Simulation summary

Q: What does r2SCAN+rVV10 give for one H$_{2}$ molecule on free-standing graphene with a single-ring six-atom vacancy cluster edged by 6 C-H groups (one H per rim carbon) (TS geometry for crossing the membrane)?
A: The mean outward in-plane relaxation of the nearest atoms around the opening, away from the guest is 0.03 Å, the greatest distance by which a membrane atom is displaced is 0.58 Å, the host-sheet strain energy E$_{strain}$ is 0.08 eV and the total magnetic moment is 0.00 μB.